DFT results

Task: estimate the r2SCAN result for mercurous chloride (I4/mmm).
Answer: theoretical E_gap 2.93 eV
As measured, HgCl (I4/mmm) has a band gap of 3.5 eV.

Task: estimate the r2SCAN+rVV10 result for Sn2OS3 (P-3m1).
Answer: magnetic moment per atom 0.00 Bohr magnetons per atom